Simulation summary

[r2SCAN+rVV10] bare Pd(111) surface, Cl atom (bonded to 3 Pd of the surface) of the adsorbed product of the step MoO2Cl2 → MoO2Cl* + Cl*, coverage = 0.95/nm2 (remark: the product may have lower forms): distance from adsorbate Cl to the bonded surface Pd atom = 2.44 angstrom, vertical distance above the highest heavy atom of the adsorbate-free surface = 1.8 angstrom